First-principles data

We ran r2SCAN+rVV10 on t-phase (P42/nmc) ZrO2 with Gd and Ga dopants on 6.25% and 6.25% of the cation sites and compensating vacancies on 3.12% of the O sublattice (unstressed, disorder represented by a single Zr28Gd2Ga2O62 quasirandom cell) (remark: not checked against measurements) and found that its polycrystalline bulk modulus in the Hill approximation is 211 GPa and its Hill average of the shear modulus, μH is 74 GPa. We ran GGA-PBEsol on polar orthorhombic (Pca21) HfO2 with N on 3.12% of the anion sites and F on 3.12% of the anion sites (stress-free, Hf32O60N2F2 cell) (remark: not checked against measurements) and found that its polycrystalline bulk modulus in the Hill approximation is 222 GPa and its Hill average of the shear modulus, μH is 111 GPa. When Pb-doped tetragonal (P42/nmc) HfO2 with Pb on 3.12% of cation sites and compensating vacancies on 1.56% of O sites (unstressed, disorder represented by a single Hf31PbO63 quasirandom cell) is calculated with r2SCAN+rVV10 (remark: not checked against measurements; the tetragonal cell is distorted, and is tetragonal only on average), the polycrystalline bulk modulus in the Hill approximation is 213 GPa and the Hill average of the shear modulus, μH is 84 GPa. When Ge-substituted Pca2₁ Hf0.5Zr0.5O2, 9.38% of cation sites (unstressed, disorder represented by a single Zr15Hf14Ge3O64 quasirandom cell) is calculated with GGA-PBEsol (remark: not checked against measurements; uncertain, as one strain is very soft), the polycrystalline bulk modulus in the Hill approximation is 190 GPa and the Hill average of the shear modulus, μH is 86 GPa. We ran r2SCAN+rVV10 on polar orthorhombic (Pca21) Hf0.5Zr0.5O2 with Al on 12.5% of the cation sites, Ti on 6.25% of the cation sites and compensating vacancies on 3.12% of the O sites (stress-free, one quasi-random Hf13Zr13Al4Ti2O62 cell) (remark: not checked against measurements; a more distorted form of the stress-free polar phase is lower; uncertain, as one strain is very soft) and found that its polycrystalline bulk modulus in the Hill approximation is 156 GPa and its Hill average of the shear modulus, μH is 74 GPa. We ran r2SCAN+rVV10 on (Lu, Ta) co-doped monoclinic Hf0.5Zr0.5O2 (P21/c) with 12.5% Lu and 12.5% Ta on the cation sites (unstressed, disorder represented by a single Hf12Zr12Lu4Ta4O64 quasirandom cell) (remark: not checked against measurements) and found that its polycrystalline bulk modulus in the Hill approximation is 169 GPa and its Hill average of the shear modulus, μH is 96 GPa. When polar orthorhombic (Pca2_1) Hf0.5Zr0.5O2, La on 3.12% of cation sites, Sc on 3.12% of cation sites, compensating O vacancies on 1.56% of O sites (unstressed, disorder represented by a single Hf15Zr15LaScO63 quasirandom cell) is calculated with r2SCAN+rVV10 (remark: not checked against measurements), the polycrystalline bulk modulus in the Hill approximation is 209 GPa and the Hill average of the shear modulus, μH is 107 GPa. When polar orthorhombic (Pca2_1) Hf0.5Zr0.5O2, Y on 12.5% of cation sites, Ge on 6.25% of cation sites, compensating O vacancies on 3.12% of O sites (unstressed, disorder represented by a single Hf13Zr13Y4Ge2O62 quasirandom cell) is calculated with r²SCAN (remark: not checked against measurements), the polycrystalline bulk modulus in the Hill approximation is 184 GPa and the Hill average of the shear modulus, μH is 86 GPa.